SrCoSi (P4/nmm, tetragonal) was studied in HSE12s, where its volume equals 23 Å³/atom. Cd3ZnSeTe3 (R3m) was studied in HSE06 hybrid DFT, where its volume equals 32 Å³/atom. Within r²SCAN+SOC, InSnF₅ (Immm, orthorhombic) is found to have a volume of 21 Å³/atom. Within r2SCAN meta-GGA, Al2BP3 (P3m1) (-1.5% biaxial strain in the (0001) plane) is found to have a volume of 17 Å³/atom.